CoGaMnPt in F-43m, (110) facet, 8.4-Å-thick slab | hybrid DFT (HSE06) | near-Fermi-level density of states (DOS, window half-width ≈ 0.2 eV) 0.282 states/eV per atom | spin polarization P close to the Fermi level -9.52 % | highest spin magnetic moment among all atomic sites 4.291 μ_B
LaO6RuSb in P312 | DFT-PBEsol | magnetization M 0.2 Bohr magnetons per atom
La3Au8In3 in C2/m | DFT (r2SCAN) | lattice constant a 14.69 angstrom | lattice constant b 9.895 angstrom | unit-cell edge length c 4.652 angstrom
Zr5Te4 in I4/m | optPBE-vdW | near-Fermi-level density of states (DOS, window half-width ≈ 0.4 eV) 0.692 states/eV per atom
AuTlBr4 in C2/m, sheet, 2 layers | r²SCAN+rVV10 | ⟨d_NN⟩ 2.605 angstrom | distance between the outermost atomic planes 9.902 angstrom | average layer spacing d_avg 6.418 angstrom
AgHf3Mn2 in P4/mmm, (110) facet, 4.4-Å-thick slab | DFT-PBEsol | magnetization M 0.4 Bohr magnetons per atom
AlNbPd5 in P4/mmm, Pd_Al⁰ defect, supercell of 28 atoms | hybrid DFT (HSE06) | near-Fermi-level density of states (DOS, window half-width ≈ 0.4 eV) 0.171 states/eV per atom
C2NiYb in Amm2, V_C⁰ defect, supercell of 32 atoms | DFT (LDA) | near-Fermi-level density of states (DOS, window half-width ≈ 0.4 eV) 3.513 states/eV per atom | net spin magnetic moment per cell 0.000 μ_B | highest spin magnetic moment among all atomic sites 0.000 μ_B
As2Mg4P2Pb in P4/mmm, V_Pb⁰ defect, 36 atoms per supercell, pure elements as reference | r²SCAN+rVV10 (remark: doubtful: it includes the strain energy of another functional's geometry) | energy of formation 2.6 eV
Mn2CoSn in F-43m, (110) surface, 4.2 Å film | hybrid DFT (HSE06) (remark: doubtful) | vacuum work function 4.1 eV
ordered Cs0.5Rb0.5BrF in I4mm, (100) facet, 4.2-Å-thick slab | r²SCAN+D3(BJ) | valence band maximum below the vacuum level 5.1 eV
aluminium nitride in P42/mnm, (110) facet, 9.4-Å-thick slab | HLE17 | valence band maximum below the vacuum level 6.7 eV; vs lab value: AlN (P63mc): ionisation energy = 9.5 eV (air-exposed epitaxial film, unchanged after sputter and anneal, synchrotron ARUPS)
ordered CoSn0.5Ge0.5 in P21/c, (001) facet, 10.7-Å-thick slab | DFT-PBEsol | ⟨d_NN⟩ 2.373 angstrom | vertical distance between the film's topmost and bottommost nuclei 10.60 angstrom | smallest interatomic separation 2.298 angstrom
Ba2MgAg3Zn4 in C222, Ga substituting for Zn (site 1 of 3), 1 in 12 | DFT-PBEsol | lattice constant a 6.307 angstrom | lattice constant b 6.347 angstrom | unit-cell edge length c 11.42 angstrom | mean dopant-site bond length (CN = 4) 2.655 angstrom | relative change in volume per atom 0.084 %
CaMg4Pd2 in P42/mnm, (001) facet, 8.8-Å-thick slab | hybrid DFT (HSE06) | theoretical bandgap energy 0.0 eV
HOScSe in P21/m | BEEF-vdW | directionally averaged hole effective mass (harmonic mean) 0.669 m0
NiTeO2 in R-3m, F substituting for O, 1 in 16 | DFT (r2SCAN) | near-Fermi-level density of states (DOS, window half-width ≈ 0.4 eV) 0.204 states/eV per atom | net spin magnetic moment per cell 0.091 μ_B | highest spin magnetic moment among all atomic sites 1.643 μ_B
IrRhTa in P63/mmc, Ir_Ta⁰ defect, 36 atoms per supercell, pure elements as reference | r²SCAN+SOC | energy of formation 2.9 eV
GeO5SrZr in C2/c, Li_i⁰ defect, supercell of 32 atoms | hybrid DFT (HSE06) | theoretical width of the largest electronic gap close to E_F 5.285 eV | theoretical energy of the lowest unoccupied state relative to the highest occupied state 0.000 eV
rock salt lead polonide, (001) facet, 6.6-Å-thick slab | TASK | theoretical bandgap energy 1.7 eV
barium fluosilicate in R-3m, (11-20) facet, 10.8-Å-thick slab | DFT (LDA) | valence band maximum below the vacuum level 8.7 eV
Sc2SbSe in Pnma, (100) surface, 16.9 Å film | DFT-PBEsol | near-Fermi-level density of states (DOS, window half-width ≈ 0.2 eV) 0.567 states/eV per atom
O6ScY3 in R-3, S_O defect (site 1 of 2), 8.33% S doping | hybrid DFT (HSE06) | theoretical width of the largest electronic gap close to E_F 5.178 eV | theoretical energy of the lowest unoccupied state relative to the highest occupied state 5.178 eV
L10 IrV, Na_V defect, 1-in-16 replacement | DFT-PBEsol (remark: doubtful: the average over energy may be far from the value at the Fermi level itself, and can even change the other way) | near-Fermi-level density of states (DOS, window half-width ≈ 0.4 eV) 1.058 states/eV per atom